Calculated properties

compound & system & functional & remark & result \\
\hline
low-cristobalite SiO₂ (101) facet terminated by single silanols at 4.9/nm² & Mo atom (in Cl3HMoO; bonded to O and 3 Cl, and to O of the surface) of the adsorbed product of the step O-MoCl4* + H2O → O-MoCl3(OH)* + HCl (earlier: MoCl5 binds at O-H and loses Cl as HCl), surface coverage 0.61 nm⁻² & HSE06 ΔSCF on r2SCAN+rVV10 geometries & its lab check passed, but had no case like this; its calibration, in a metal, may not carry over; the product may have lower forms; about the mean of a spin-split line; functionals disagree widely; less sure for a transition metal in a compound & Mo 3d5/2 XPS peak position on a binding-energy scale zeroed at the adsorbate-free surface's vacuum level and calibrated with one measured line 239.17 eV \\
amorphous phase of InGaZnO₄ (270 K/ps quench) & Zn atom (bonded to 4 O; 3.72 Å from the defect) at an O vacancy holding one H (charge -1; as H on metal; the missing O was bonded to 2 In and 1 Ga; nearest metals Zn at 1.7 Å, In at 2.0 Å, In at 2.5 Å, Zn at 3.0 Å and Ga at 3.5 Å) & DFT (r2SCAN) & not checked against measurements; a learned potential made the glass; it may ionize in a larger cell; metals trap two of the electrons, and in HSE06 such forms are almost never as stable as charge +1; without the cell's charged background, about 0.2 eV higher per unit of positive charge; with the core hole its sign may differ & initial-state Zn 1s core-level binding energy shift relative to the Zn average in the defect-free film 0.28 eV; Zn 1s BE shift (initial state only, same atom, defective minus pristine) -0.06 eV \\
tin at the (10-12)[1-210] symmetric tilt grain boundary in hcp ruthenium & one solute per 0.69 nm² of boundary area & DFT (r2SCAN) & this method missed its lab check & E_seg,min (from a bulk Ru substitutional site, negative if bound) -0.50 eV \\